DFT results

Co$_{2}$PdPt (space group P4/mmm) / HSE / theoretical energy gap: 0.00 eV
HfS$_{6}$TaZr, S-site As (next to 1 Hf and 2 Zr) in a sheet, 1 in 18 / HSE (remark: doubtful) / vacuum work function: 5.33 eV
SSe$_{4}$Zn$_{5}$ (space group I$\bar{4}$), Se-site I, 1 in 16 / GGA-PBEsol / substitutional energy: 1.79 eV
SrPt2ZnGe, (100) film, about 9 Å thick (on the ordered crystal's own axes), with Ir for the outermost Pt / HSE / theoretical energy gap: 0.00 eV
Ba$_{2}$GaSr (space group P4/mmm), Ba-site K, 1 in 16 / r²SCAN / near-Fermi-level density of states (DOS, window half-width ≈ 0.4 eV): 0.957 states/eV per atom
Ca$_{2}$CdO$_{3}$ (space group Immm) / OFR2 (remark: doubtful) / hole effective mass (harmonic mean over directions): 1.173 mₑ
Fe$_{4}$Hf$_{5}$Nb (space group P4/mmm), (110)-oriented surface, 4.4 Å film / r²SCAN / vacuum work function: 4.02 eV
InAlBi2 (110) (space group I-42d), 9.3 Å thick film / r²SCAN / average nearest-neighbor distance ⟨d$_{NN}$⟩: 2.793 Å / z$_{max}$ − z$_{min}$ of the slab's atomic positions: 7.745 Å / min. internuclear distance: 2.734 Å
Hf$_{2}$S$_{3}$Se (space group Pm), sheet, 2 layers / optB88-vdW / theoretical energy gap: 0.99 eV
FePb$_{2}$Rh$_{4}$Zn (space group P4/mmm) / HSE / near-Fermi-level density of states (DOS, window half-width ≈ 0.4 eV): 0.309 states/eV per atom / spin polarization near the Fermi level: -32.82 % / maximum spin magnetic moment on a single atom: 3.663 μ_B
Ga3Se2S (space group P3m1), Bi substituting for S (site 2 of 2), 1 in 6 / DD-RSH-CAM / theoretical widest band gap in the vicinity of the Fermi level: 1.151 eV / theoretical ε(lowest unoccupied) − ε(highest occupied): 0.121 eV / maximum spin magnetic moment on a single atom: 0.186 μ_B
Ti3Mo2Al (space group P4/mmm) / GGA-PBEsol / C33: 223.0 GPa / C44: 21.58 GPa / isotropic Poisson ratio (VRH): 0.379 / longitudinal sound velocity v$_{l}$ (polycrystalline): 5.693 km s⁻¹ / transverse sound velocity v$_{t}$ of the polycrystalline aggregate: 2.514 km s⁻¹ / Θ$_{D}$ (elastic): 338.1 K